Within DFT (LDA), GaIn₂ScN₄ (space group Cm) (-1.5% biaxial strain in the (001) plane) is found to have an atomic volume of 13.6 Å3/atom.